r²SCAN gives orthorhombic lanthanum gallium tin oxide (La4GaSnO) [No. 63] a CIE 1976 lightness of 75, a CIE a* of 2, a CIELAB b* (+ yellow, − blue) of 0.00 and a chroma in the CIE L*a*b* colour space of 2.

r²SCAN gives cubic intermetallic CaLaIr4 [No. 216] a CIE 1976 lightness of 86, a CIE a* of 0.00, a CIELAB b* (+ yellow, − blue) of 5 and a chroma in the CIE L*a*b* colour space of 5.

r²SCAN gives tetragonal yttrium silicide (Y3Si2) [No. 127] a CIE 1976 lightness of 73, a CIE a* of -1, a CIELAB b* (+ yellow, − blue) of -2 and a chroma in the CIE L*a*b* colour space of 3.

r²SCAN gives PtZn2Al6 [Immm] a CIE 1976 lightness of 75, a CIE a* of -2, a CIELAB b* (+ yellow, − blue) of -15 and a chroma in the CIE L*a*b* colour space of 15.

r²SCAN predicts that cubic magnesium zirconium nitride (MgZr3N) [No. 221] has a CIE 1976 lightness of 76, a CIE a* of -5, a CIELAB b* (+ yellow, − blue) of -1 and a chroma in the CIE L*a*b* colour space of 5.

r²SCAN gives hexagonal intermetallic TaCoGa [No. 187] a CIE 1976 lightness of 78, a CIE a* of 1, a CIELAB b* (+ yellow, − blue) of -2 and a chroma in the CIE L*a*b* colour space of 2.

r²SCAN predicts that tetragonal lanthanum ruthenium rhodium arsenide (LaRuRhAs2) [No. 119] has a CIE 1976 lightness of 75, a CIE a* of -1, a CIELAB b* (+ yellow, − blue) of 4 and a chroma in the CIE L*a*b* colour space of 4.

r²SCAN gives tetragonal intermetallic Ca4Pd3Pt [No. 123] a CIE 1976 lightness of 86, a CIE a* of -1, a CIELAB b* (+ yellow, − blue) of 15 and a chroma in the CIE L*a*b* colour space of 15.